RPBE predicts that Co diffusion along the (21-31) twin boundary in hcp Ru (remark: the same calculation in r2SCAN missed its lab check) has an excess energy of Co on a substitutional site over the most favorable Co configuration there of 0.00 eV, a relative stability of the Co_Ru–V_Ru pair (energy above the most stable Co state there) of 1.42 eV and an energy of the Co interstitial/interstitialcy relative to the lowest-energy Co configuration there of 0.84 eV.